1. Ca$_8$Mg$_8$NO$_{32}$As$_7$F$_8$ (space group C2, monoclinic): r²SCANh V/N 12 Å³ per atom
2. Y4TiN5 (space group I4): r²SCANh V/N 14 Å³ per atom